First-principles data

| crystal | space group | system | functional | remark | result |
|---|---|---|---|---|---|
| CaHgSn₂As₂ | P-3m1, No. 164 | face: (0 0 1) | r2SCAN+rVV10 | - | area-averaged γ of the equilibrium crystal shape (ECS) 0.42 J m-2; fraction of the Wulff shape covered by the predominant {hkl} family 31 %; flatness of the Wulff polyhedron 1.49; elongation of the Wulff shape 1; 5 nm particle formation energy -0.390 eV/atom |
| CaMoTeO₆ | P-42₁m, No. 113 | - | r²SCAN | - | area-averaged γ of the equilibrium crystal shape (ECS) 0.29 J m-2; fraction of the Wulff shape covered by the predominant {hkl} family 58 %; flatness of the Wulff polyhedron 3.77; elongation of the Wulff shape 1; 5 nm particle formation energy -2.089 eV/atom |
| KYHfTiO₆ | P2₁/c, No. 14 | - | r2SCAN+rVV10 | - | area-averaged γ of the equilibrium crystal shape (ECS) 0.65 J m-2; fraction of the Wulff shape covered by the predominant {hkl} family 68 %; flatness of the Wulff polyhedron 3.59; elongation of the Wulff shape 1.16; ECS sphericity 0.66; 5 nm particle formation energy -3.396 eV/atom |
| KCa2La2BiFe2TiO12 | P-1 | - | r²SCAN | - | area-averaged γ of the equilibrium crystal shape (ECS) 0.39 J m-2; fraction of the Wulff shape covered by the predominant {hkl} family 74 %; flatness of the Wulff polyhedron 5.1; elongation of the Wulff shape 1.11; ECS sphericity 0.58; 5 nm particle formation energy -2.654 eV/atom |
| Y₈ZrN₁₁ | P4mm, No. 99 | - | r²SCAN | - | area-averaged γ of the equilibrium crystal shape (ECS) 0.56 J m-2; fraction of the Wulff shape covered by the predominant {hkl} family 61 %; flatness of the Wulff polyhedron 3.11; elongation of the Wulff shape 1; ECS sphericity 0.69; 5 nm particle formation energy -1.599 eV/atom |
| Th₃Te | Pbcm, No. 57 | - | GGA-PBEsol | - | area-averaged γ of the equilibrium crystal shape (ECS) 0.57 J m-2; fraction of the Wulff shape covered by the predominant {hkl} family 62 %; flatness of the Wulff polyhedron 2.98; elongation of the Wulff shape 1.05; ECS sphericity 0.71; 5 nm particle formation energy -0.230 eV/atom |
| Mn4Fe8Ru2Si4Bi5 | Cmmm | - | r²SCAN | - | area-averaged γ of the equilibrium crystal shape (ECS) 0.70 J m-2; fraction of the Wulff shape covered by the predominant {hkl} family 40 %; flatness of the Wulff polyhedron 1.29; elongation of the Wulff shape 1.52; ECS sphericity 0.86; 5 nm particle formation energy 0.143 eV/atom |
| MgIn₈ | I4/mmm, No. 139 | - | LDA | - | area-averaged γ of the equilibrium crystal shape (ECS) 0.52 J m-2; fraction of the Wulff shape covered by the predominant {hkl} family 39 %; flatness of the Wulff polyhedron 1; elongation of the Wulff shape 1.02; ECS sphericity 0.96; 5 nm particle formation energy 0.071 eV/atom |
| monoclinic GaAlO3 | C2/m | - | r²SCAN | with most of the surface rearranged | area-averaged γ of the equilibrium crystal shape (ECS) 1.03 J m-2; fraction of the Wulff shape covered by the predominant {hkl} family 49 %; flatness of the Wulff polyhedron 1.29; elongation of the Wulff shape 1.14; ECS sphericity 0.82; 5 nm particle formation energy -2.603 eV/atom |
| Bi₂MgO₄ | P4₂/mbc, No. 135 | - | r2SCAN+rVV10 | - | area-averaged γ of the equilibrium crystal shape (ECS) 0.69 J m-2; fraction of the Wulff shape covered by the predominant {hkl} family 59 %; flatness of the Wulff polyhedron 1; elongation of the Wulff shape 1.48; ECS sphericity 0.89; 5 nm particle formation energy -1.711 eV/atom |
| ordered Cs₀.₅Li₀.₅CaReO₅ | P4/nmm, No. 129 | - | r²SCAN | - | area-averaged γ of the equilibrium crystal shape (ECS) 0.18 J m-2; fraction of the Wulff shape covered by the predominant {hkl} family 62 %; flatness of the Wulff polyhedron 4.42; elongation of the Wulff shape 1; 5 nm particle formation energy -2.303 eV/atom |
| Cs₃Bi₂Ta₃O₁₂ | P2₁/m, No. 11 | - | r2SCAN+rVV10 | - | area-averaged γ of the equilibrium crystal shape (ECS) 0.26 J m-2; fraction of the Wulff shape covered by the predominant {hkl} family 68 %; flatness of the Wulff polyhedron 4.05; elongation of the Wulff shape 1.04; ECS sphericity 0.64; 5 nm particle formation energy -2.386 eV/atom |
| NbWTe4 | Pmn21 | - | r2SCAN+rVV10 | - | area-averaged γ of the equilibrium crystal shape (ECS) 0.43 J m-2; fraction of the Wulff shape covered by the predominant {hkl} family 55 %; flatness of the Wulff polyhedron 2.76; elongation of the Wulff shape 1.05; ECS sphericity 0.77; 5 nm particle formation energy -0.204 eV/atom |
| HfVO₄ | Cmmm, No. 65 | - | r²SCAN | - | area-averaged γ of the equilibrium crystal shape (ECS) 0.88 J m-2; fraction of the Wulff shape covered by the predominant {hkl} family 34 %; flatness of the Wulff polyhedron 1.06; elongation of the Wulff shape 1.52; 5 nm particle formation energy -3.038 eV/atom |
| La4Cu3Si3I | P-6m2 | - | r²SCAN | - | area-averaged γ of the equilibrium crystal shape (ECS) 0.74 J m-2; fraction of the Wulff shape covered by the predominant {hkl} family 49 %; flatness of the Wulff polyhedron 2.42; elongation of the Wulff shape 1; ECS sphericity 0.83; 5 nm particle formation energy -0.664 eV/atom |
| Rb₂Ba₃Mo₃Re₂O₂₀ | I-4, No. 82 | - | r²SCAN | - | area-averaged γ of the equilibrium crystal shape (ECS) 0.18 J m-2; fraction of the Wulff shape covered by the predominant {hkl} family 66 %; flatness of the Wulff polyhedron 4.48; elongation of the Wulff shape 1; 5 nm particle formation energy -2.418 eV/atom |